DFT results

ScInIrO6 [P-31c] (300 K) was studied in r²SCAN, where its median heat-carrier MFP equals 64 nm, its κ-weighted median phonon speed equals 2.9 km/s and its thermal-conductivity-weighted median phonon lifetime equals 22 ps. CsLaZnTe3 [Cmcm] (300 K) was studied in r²SCAN+rVV10, where its median heat-carrier MFP equals 12 nm, its κ-weighted median phonon speed equals 1.3 km/s and its thermal-conductivity-weighted median phonon lifetime equals 9.4 ps. Within r²SCAN+U, Cr2VO5 [I41/amd] (600 K) is found to have a median heat-carrier MFP of 12 nm, a κ-weighted median phonon speed of 3.9 km/s and a thermal-conductivity-weighted median phonon lifetime of 3.2 ps. Within r²SCAN+rVV10, TiS3 [P21/m] (at 300 K) is found to have a median heat-carrier MFP of 33 nm, a κ-weighted median phonon speed of 3.2 km/s and a thermal-conductivity-weighted median phonon lifetime of 9.4 ps. InGaO2 [R-3m] (300 K) was studied in r²SCAN, where its median heat-carrier MFP equals 40 nm, its κ-weighted median phonon speed equals 3.2 km/s and its thermal-conductivity-weighted median phonon lifetime equals 11 ps. Ca2NbMoO6 [P21/c] (600 K) was studied in r²SCAN+U, where its median heat-carrier MFP equals 15 nm, its κ-weighted median phonon speed equals 3.6 km/s and its thermal-conductivity-weighted median phonon lifetime equals 3.5 ps. Within r²SCAN, cubic spinel ZnIn2S4 (300 K) is found to have a median heat-carrier MFP of 150 nm, a κ-weighted median phonon speed of 2.8 km/s and a thermal-conductivity-weighted median phonon lifetime of 50 ps. Sr2CaO3 [Fddd] (at 300 K) was studied in r²SCAN, where its median heat-carrier MFP equals 79 nm, its κ-weighted median phonon speed equals 3.5 km/s and its thermal-conductivity-weighted median phonon lifetime equals 21 ps. Within r²SCAN, Sm3MnAlS7 [P63] (at 300 K) is found to have a median heat-carrier MFP of 50 nm, a κ-weighted median phonon speed of 2.4 km/s and a thermal-conductivity-weighted median phonon lifetime of 16 ps. VS3 [P21/m] (at 300 K) was studied in r²SCAN+rVV10, where its median heat-carrier MFP equals 28 nm, its κ-weighted median phonon speed equals 3.2 km/s and its thermal-conductivity-weighted median phonon lifetime equals 7.8 ps. Within r²SCAN+rVV10, Ba6TeSe4 [Cmcm] (at 300 K) is found to have a median heat-carrier MFP of 19 nm, a κ-weighted median phonon speed of 1.4 km/s and a thermal-conductivity-weighted median phonon lifetime of 13 ps. rutile NiF2 (300 K) was studied in r²SCAN+U, where its median heat-carrier MFP equals 24 nm, its κ-weighted median phonon speed equals 3.0 km/s and its thermal-conductivity-weighted median phonon lifetime equals 7.2 ps. Within r²SCAN, YSc(BO3)2 [R-3] (600 K) is found to have a median heat-carrier MFP of 14 nm, a κ-weighted median phonon speed of 3.8 km/s and a thermal-conductivity-weighted median phonon lifetime of 3.3 ps. AlSb [P42/mnm] (300 K) was studied in r²SCAN+rVV10, where its median heat-carrier MFP equals 100 nm, its κ-weighted median phonon speed equals 2.1 km/s and its thermal-conductivity-weighted median phonon lifetime equals 39 ps. MoAl4 [Cm] (300 K) was studied in r²SCAN, where its median heat-carrier MFP equals 20 nm, its κ-weighted median phonon speed equals 3.7 km/s and its thermal-conductivity-weighted median phonon lifetime equals 5.5 ps. Within r²SCAN+rVV10, BaSrZnP2 [Cmc21] (at 600 K) is found to have a median heat-carrier MFP of 9.4 nm, a κ-weighted median phonon speed of 2.3 km/s and a thermal-conductivity-weighted median phonon lifetime of 4.2 ps.